According to r2SCAN on r2SCAN+rVV10 geometries, an Al_Hf–V_O pair at the 180° domain wall lying in the (010) plane of the polar o-phase (Pca2₁) of HfO2 (for a complex in the +1 charge state at (0, 0, 0) and (-0.25, -0.25, -0.25) of the nonpolar parent cell, 3-fold oxygen site, one complex per 53 Å² of Pbca-like wall, tetragonal distortion inverted, polar layers in registry) (remark: not checked against measurements; the defect partly reverses its neighbours; the defect changes its form as the wall passes; uncorrected for its images' field, which can attract the wall) has an abs(ΔE) between the two domains of 0.232 eV.
According to LDA on r2SCAN+rVV10 geometries, a vacancy of O at the 180° domain wall on (100) in polar orthorhombic (Pca21) Hf0.5Zr0.5O2 (with the tetragonal pattern reversed and the polar layers in register, cations ordered in planes that alternate along c, charge +1, defect at (0.25, 0.75, 0.25) of the non-polar parent's cell, 3-fold O site, one defect per 51 Å² of wall) (remark: not checked against measurements; uncorrected for its images' field, which can attract the wall) has an abs(ΔE) between the two domains of 0.004 eV.
At the LDA on r2SCAN+rVV10 geometries level, La in place of Hf at the head-to-tail 90° domain wall on (011) in polar orthorhombic (Pca21) Hf0.5Zr0.5O2 (a twin that exchanges b and c, by the operation (a,c,b), cations ordered in planes that alternate along a, charge -1, defect at (0, 0, 0) of the non-polar parent's cell, one defect per 75 Å² of wall) (remark: not checked against measurements; the periodic cell distorts the wall's potential step; uncorrected for its images' field, which can attract the wall) shows an abs(ΔE) between the two domains of 0.001 eV.